DFT results

[DFT (PBE)] VMnO3 in R-3, at 3 gigapascals: volume strain εV = -1.963 %
[DFT (r2SCAN)] SnTi2Pb3O9 in P4/mmm, at 6 gigapascals: volume strain εV = -2.995 %
[DFT (PBEsol)] RuHfSn2O6 in P4/mmm, at 4 gigapascals: volume strain εV = -2.008 %
[DFT (PBEsol)] 14H-SiC in P3m1, at 5 GPa: volume strain εV = -2.133 %
[PBE+D3(BJ)] 2H-TaS2, at 1.5 gigapascals: volume strain εV = -2.808 %
[DFT (PBEsol)] Cd4HgSSe4 in R3m, at 4 GPa: volume strain εV = -6.220 %
[DFT (LDA)] TiSi5N8 in I-4, at 3 gigapascals: volume strain εV = -1.172 %
[DFT (r2SCAN)] Rh5B4 in P63/mmc, at 10 GPa: volume strain εV = -3.388 %